Calculated properties

r²SCAN on HSE06 geometries gives a substitutional N impurity at the O site next to a substitutional Ga impurity at the Zr site (NO–GaZr) in monoclinic O2Zr in P2_1/c, No. 14 (q = -1, S = 1/2, 3-fold coordinated O site with a mean Zr–O distance of 2.09 Å, approximate C1 symmetry) (remark: this charge is never the stable one) a net spin on all the Ga atoms of -0.01 electrons, a net spin on all the N atoms of 0.88 electrons, a net spin on all the O atoms of 0.14 electrons and a net spin on all the Zr atoms of -0.01 electrons. HSE gives Rh on Ga's site in InGaZnO4 in P2/m (Ga and Zn ordered in rows, charge -1, spin 1/2, about Cs symmetry) a net spin on all the Ga atoms of 0.00 electrons, a net spin on all the In atoms of 0.00 electrons, a net spin on all the O atoms of 0.15 electrons, a net spin on all the Rh atoms of 0.81 electrons and a net spin on all the Zn atoms of 0.03 electrons. DD-PBE0 on HSE06 geometries predicts that a substitutional Ti impurity at the Ga site next to a substitutional Li impurity at the Ga site (TiGa–LiGa) in monoclinic Ga2O3 (defect charge +2, electron spin 3/2, sites Ga (CN 4, ⟨Ga–O⟩ = 1.84 Å) and Ga (CN 6, ⟨Ga–O⟩ = 2.00 Å), point symmetry close to Cs) (remark: the ground state is unsure) has a net spin on all the Ga atoms of -0.06 electrons, a net spin on all the Li atoms of -0.01 electrons, a net spin on all the O atoms of 3.06 electrons and a net spin on all the Ti atoms of 0.00 electrons. HSE predicts that a substitutional Sc impurity at the Ga site next to a substitutional Mn impurity at the Ga site (ScGa–MnGa) in GaN (net charge -1, electron spin 5/2, roughly Cs local symmetry) has a net spin on all the Ga atoms of 0.11 electrons, a net spin on all the Mn atoms of 4.55 electrons, a net spin on all the N atoms of 0.32 electrons and a net spin on all the Sc atoms of 0.02 electrons. r²SCAN on HSE06 geometries gives S on P's site next to S on P's site in zinc-blende GaP in F-43m (charge +1, spin 1/2, about C2v symmetry) (remark: this charge is never the stable one) a net spin on all the Ga atoms of 0.52 electrons, a net spin on all the P atoms of 0.28 electrons and a net spin on all the S atoms of 0.21 electrons.